DFT results

hexagonal Cu1 Ti5 (space group P-62m) by r²SCAN -> copper site moment 0.05 μB
tetragonal Ca5 In4 Mg1 (space group P4/mmm) by r²SCAN -> plasma frequency ωp 5.11 eV, Fermi velocity vF (rms) 7.72 ×10⁵ m/s, λ × ρ0 15.4 ×10⁻¹⁶ Ω m², ωp,min 4.32 eV, largest principal plasma frequency 5.46 eV, product of bulk resistivity and mean free path (ρ0λ) along the optimal axis 13.9 ×10⁻¹⁶ Ω m²
monoclinic C12H18BrNO3 (space group P21) by r2SCAN+rVV10 -> N 2p orbital occupancy per atom 3.5, occupied N 2p band center relative to the valence band maximum -5.32 eV, Br 4p orbital occupancy per atom 5.1, occupied Br 4p band center relative to the valence band maximum -1.19 eV
monoclinic Cs1 Gd1 Mo2 O8 (space group P2/c) by r²SCAN -> hole effective mass along [001] 2.0 m_0, hole effective mass along [010] 4.2 m_0
tetragonal Mg1 Pt4 Sr2 Zn3 (space group P-4m2) by r²SCAN -> plasma frequency ωp 4.03 eV, Fermi velocity vF (rms) 5.95 ×10⁵ m/s, λ × ρ0 20.9 ×10⁻¹⁶ Ω m², ωp,min 3.51 eV, largest principal plasma frequency 4.27 eV, product of bulk resistivity and mean free path (ρ0λ) along the optimal axis 18.8 ×10⁻¹⁶ Ω m²
orthorhombic Mg1 Nb2 O4 (space group Pbcm) by HSE -> calculated minimum direct energy gap 2.33 eV, calculated energy gap including spin-orbit interaction 2.00 eV
hexagonal Pt1 Sn2 Zr6 (space group P-62m), 119Sn Mössbauer spectrum by r²SCAN -> Sn IS vs. CaSnO3 or SnO2 1.70 mm/s, quadrupolar splitting for Sn -1.09 mm/s, electric field gradient Vzz at Sn 13.1 ×10²¹ V/m², tin electric field gradient (EFG) asymmetry parameter 0.00
hexagonal Ag1 Mg3 Pd2 Y3 (space group P-62m) by r²SCAN -> Y 4d orbital occupancy per atom 2.2, occupied Y 4d band centre relative to EF -1.86 eV, Pd 4d orbital occupancy per atom 9.4, occupied Pd 4d band centre relative to EF -3.40 eV, Ag 4d orbital occupancy per atom 9.8, occupied Ag 4d band centre relative to EF -5.58 eV
monoclinic Cl8 Fe2 Mg1 (space group C2/m) by HSE -> calculated energy band gap 3.45 eV
C6H4N4O2Zn (space group P212121) by r2SCAN+rVV10 -> electric field gradient Vzz at Zn 0.82 ×10²¹ V/m², zinc electric field gradient (EFG) asymmetry parameter 0.96, magnitude of CQ(Zn) 2.41 MHz, highest Zn NQR frequency 0.642 MHz
monoclinic Ba2 Ge1 Sn2 (space group C2/m) by r²SCAN -> Ge 4s orbital occupancy per atom 1.6, occupied Ge 4s band centre relative to EF -8.47 eV, Ge 4p orbital occupancy per atom 3.1, occupied Ge 4p band centre relative to EF -3.06 eV
orthorhombic Nb5 Pd1 (space group Cmmm) by r²SCAN -> plasma frequency ωp 5.12 eV, Fermi velocity vF (rms) 4.81 ×10⁵ m/s, λ × ρ0 9.65 ×10⁻¹⁶ Ω m², ωp,min 4.91 eV, largest principal plasma frequency 5.29 eV, product of bulk resistivity and mean free path (ρ0λ) along the optimal axis 8.84 ×10⁻¹⁶ Ω m²
orthorhombic As2 Ba1 Mg1 (space group Fmm2) by r2SCAN+rVV10 -> dip position in the reflection spectrum 550 nm, reflectivity at the dip wavelength 27 %
tetragonal Ge2 Pt1 Sr1 Zn1 (space group I-4m2) by r²SCAN -> interband ε2 at 3 eV 15, interband ε2 at 5 eV 6.7
Ba2Pd3As5 (space group Ibam) by r²SCAN -> DOS(EF) 0.46 per eV per atom
orthorhombic Cu1 Sn2 (space group Pnma) by r²SCAN -> DOS(EF) 0.37 per eV per atom